Computed values

tetragonal P42/nmc Hf$_{0.5}$Zr$_{0.5}$O$_2$ (+1% biaxial strain relative to the polar phase's (101) plane, lowest-energy orientation for this phase, one Hf$_{16}$Zr$_{16}$O$_{64}$ SQS cell) was studied in r2SCAN+rVV10, where its mean q$_B$(Hf) equals 2.74 e, its mean q$_B$(Zr) equals 2.70 e and its mean q$_B$(O) equals -1.36 e.
Within r2SCAN+rVV10, HfO$_2$, polar orthorhombic phase (Pca21) (in-plane lattice fixed to the polar phase's (111) plane at +3% biaxial strain, most stable orientation of this phase) is found to have a mean q$_B$(Hf) of 2.74 e and a mean q$_B$(O) of -1.37 e.